Calculations on cubic AuNi4Hf [F-43m, #216] with DFT-r2SCAN yield a closest Ni–Ni contact distance of 2.38 Å, a closest Hf–Ni contact distance of 2.80 Å and a closest Ni–Au contact distance of 2.80 Å.
Calculations on Mo4Fe3 [P6/mmm] with DFT-r2SCAN yield an imaginary part of the dielectric constant due to interband transitions at 0.5 eV of 160, an imaginary part of the dielectric constant due to interband transitions at 0.75 eV of 108, an imaginary part of the dielectric constant due to interband transitions at 1 eV of 74, an imaginary part of the dielectric constant due to interband transitions at 1.25 eV of 57, an imaginary part of the dielectric constant due to interband transitions at 1.5 eV of 47 and an imaginary part of the dielectric constant due to interband transitions at 2 eV of 31.
With r²SCAN+rVV10 shifted to the HSE06 gap, we obtain for C18H14N2O4S [P-1] a real part of the refractive index at 589 nm with the electric field 40° off the b axis of 1.55, an index of refraction at 19° to the a-axis for a wavelength of 589 nm of 1.95 and a principal refractive index at 589 nm (axis inclined 26° to c) of 2.13.
With r²SCAN+rVV10 shifted to the HSE06 gap, we obtain for C26H30N12O8 [P-1] a direct-transition absorption onset at α = 1 × 10⁴ cm⁻¹ of 3.93 eV, a calculated absorption threshold measured from the band-gap energy of 0.07 eV, a direct-transition absorption onset at α = 10 × 10⁴ cm⁻¹ of 5.01 eV, a direct contribution to the absorption coefficient at 589 nm of 0.00 per μm and a maximum theoretical PV efficiency for a 0.5-micrometer-thick absorber (direct absorption only) of 0.1 %.
Calculations on tetragonal Zn2AgSc2 [P4/mbm, #127] with DFT-r2SCAN yield an optical dielectric constant (real part, 633 nm) of -5.0 and an ε2 at 633 nm of 11.
With r²SCAN+rVV10, we obtain for monoclinic Ga3PTe3 [Cm, #8] a cell volume per atom of 27.3 Å3/atom.
With r²SCAN+rVV10, we obtain for monoclinic C15H17NO3 [P2_1, #4] an E(VB) − E(VB−1) of 0.00 eV.
Calculations on trigonal titanium trichloride [P3_1, #144] with r²SCAN+U+rVV10 yield an energy above the hull (EAH) of 0.0 meV atom⁻¹ and a ρ_calc of 2.64 g/cm³. When TiCl3 (hexagonal) is measured, the density is 2.64 g/cm³ (298 K).
With r²SCAN+rVV10, we obtain for monoclinic NiYTe2 [P2/m, #10] a modulus of the Ni atomic spin moment with SO coupling of 0.31 μ_B.
Calculations on hexagonal Ga3Pt2La3 [P-62m, #189] with DFT-r2SCAN yield an unscreened free-carrier plasma energy ħω_p of 3.72 eV, a smallest eigenvalue of the unscreened plasma frequency tensor of 2.99 eV, a lowest plasmon energy ħω_pl of 12.93 eV, a LSPR quality factor −ε′/ε″ (λ = 633 nm) of 0.65, a solar absorptance of an opaque sample of 37 % and a visible transmittance T_vis at a film thickness of 10 nm of 34 %.
Calculations on AgMnTaS4 [Imma] with DFT-HSE06 yield a calculated energy gap of 0.00 eV.
With r²SCAN+rVV10, we obtain for triclinic C7H12ClO6P [P-1, #2] a closest H–O contact distance of 0.97 Å, a closest C–H contact distance of 1.08 Å, a closest C–O contact distance of 1.22 Å, a closest C–C contact distance of 1.38 Å, a closest P–O contact distance of 1.50 Å and a closest C–Cl contact distance of 1.79 Å.